DFT results

baddeleyite-type hafnium oxide, Ir_Hf, spin-polarized, total moment 0 μB at charge state -1 and 1 μB at charge state -2 | HISS (remark: a lower electronic state was found; one charge is never the lowest (negative U); from an extrapolated curve; such values missed their lab check) | energy released on relaxing charge state -2 from the equilibrium geometry of charge state -1 to its own 1.84 eV
β-silicon nitride, As_Si, spin-polarized, total moment 0 μB at charge state -1 and 1 μB at charge state -2 | DD-r²SCAN (remark: it has rearranged away from the named sites; one charge is never the lowest (negative U); such values missed their lab check) | energy released on relaxing charge state -1 from the equilibrium geometry of charge state -2 to its own 1.87 eV | Huang–Rhys factor in charge state -1, starting from the geometry of charge state -2 36 | effective phonon frequency ħΩ for charge state -1 in the -1/-2 configuration coordinate diagram 49 meV | energy released on relaxing charge state -2 from the equilibrium geometry of charge state -1 to its own 1.54 eV | Huang–Rhys factor in charge state -2, starting from the geometry of charge state -1 48 | effective phonon frequency ħΩ for charge state -2 in the -1/-2 configuration coordinate diagram 29 meV
α-quartz SiO2 (space group P3221), interstitial H, net spin 0 μB at charge +1 and 1 μB at charge 0 | DD-r²SCAN (remark: one charge is never the lowest (negative U); such values missed their lab check) | energy released on relaxing charge state +1 from the equilibrium geometry of charge state 0 to its own 5.86 eV